{"formula": "NaLiTaNbO6", "sg": "R3, rhombohedral", "xc": "HSE06", "remark": "doubtful: it includes the strain energy of another functional's geometry", "energy of mixing from NaLiTa2O6 and NaLiNb2O6 in the R3 structure [meV/atom]": -0.350}